First-principles data

compound & symmetry & case & method & remark & result \\
\hline
rhodium (Rh) & No. 225 & pair of nitrogen and oxygen interstitials, 108-site cell, d(N–O) = 2.30 Å, 1 host neighbor in common, CN(N–Rh) = 4, CN(O–Rh) = 4 & r2SCAN & - & change in the relaxation volume on pairing 1.6 Å³; largest displacement of a host atom 0.37 Å; Bader charge of N -0.81 e; shortest N-Rh distance 1.85 Å; Bader charge of O -0.84 e; shortest O-Rh distance 1.86 Å \\
clean (110) surface of molybdenum in comparison with amorphous HfO$_2$ bearing 6.7 OH per square nanometer & - & initial uptake of trimethylgallium with no inhibitor, precursor supplied at 10 Pa & transition-state theory on optB88-vdW//r2SCAN+rVV10 (no better than guessing on published processes) & r2SCAN+rVV10 missed its lab check on sticking probabilities; first steps on ideal surfaces, not a film's selectivity; one patch of a glass that a learned potential made; this approach missed its lab check on selectivity; uptake on Mo(110) may be too high & log10 of the uptake rate on Mo(110) over that on HfO2 (150 °C) 0.2; log10 of the uptake rate on Mo(110) over that on HfO2 (250 °C) 1.0; log10 of the uptake rate on Mo(110) over that on HfO2 (350 °C) 1.8 \\
initially bare m-ZrO$_2$($\bar{1}$11) after substitution of 3.0 O/nm² by 2 Cl per O removed & - & in-plane supercell area: 1.33 nm2 & HSE06//r2SCAN+rVV10 & - & shift of the vacuum level from the unmodified surface (against the potential deep in the slab) 1.28 eV \\
a free-standing (101) film of 8 cation layers cut from polar orthorhombic (Pca21) Hf0.5Zr0.5O2 & - & polar axis c, Hf and Zr in alternate planes, at -3% biaxial strain, bare, faces named by its polarization as cut & PBEsol in Quantum ESPRESSO on r2SCAN+rVV10 geometries & not checked against measurements; the film left that phase as it relaxed, and what it became depends on the search & excess energy per surface area (mean of both faces, relative to the equally strained crystal) 1.762 J/m² \\
GaN (10$\bar{1}$0) surface, bare before adsorption, with 18.3 × 10¹⁴ F atoms/cm² adsorbed & - & in-plane supercell area: 0.99 nm2 & rev-vdW-DF2//r2SCAN+rVV10 & a rebuilt layer, which a real surface needn't reach & shift of the vacuum level from the unmodified surface (against the potential deep in the slab) 2.60 eV \\
interstitial hydrogen in amorphous indium gallium oxide (In:Ga = 1:1) & - & charge +1, H bonded to an O whose In neighbours lie at 2.22, 2.23, 2.23 Å, next O at 1.59 Å from the H & r2SCAN & a learned potential made the glass; this method's wavenumbers just missed their lab check & harmonic O-H stretch wavenumber 2672 cm-1; O-H bond length 1.019 Å; Bader charge of H 0.62 e \\
Si-alloyed polar Pca2₁ HfO$_2$ with Si on 6.25% of cation sites & - & Hf$_{30}$Si$_2$O$_{64}$ SQS supercell, one configuration, matched to the polar phase's (111) plane at -2% biaxial strain, own lowest-energy orientation & PBEsol & not checked against measurements & shortest edge of the pseudocubic cell 4.953 Å; middle edge of the pseudocubic cell 4.981 Å; longest edge of the pseudocubic cell 5.242 Å \\
amorphous indium gallium zinc oxide with an atomic ratio of In:Ga:Zn = 5:1:3 & - & In atom (bonded to 6 O; 2.89 Å from the defect) at interstitial H (charge -1; as a hydroxyl; nearest metals Zn at 2.5 Å, Zn at 2.6 Å, Zn at 2.6 Å, In at 2.9 Å and In at 2.9 Å) & HSE06 on r2SCAN geometries & such values missed their lab check, which had only other elements; a learned potential made the glass; metals trap two of the electrons, and in HSE06 such forms are almost never as stable as charge +1; includes a lasting rearrangement of the glass & quadrupole coupling C_Q of ¹¹⁵In 145 MHz \\